According to LAK, Fe2PdPtNi4 [Pmm2] (1 + 1 superlattice) has a total magnetic moment per atom of 1.30 μB per atom.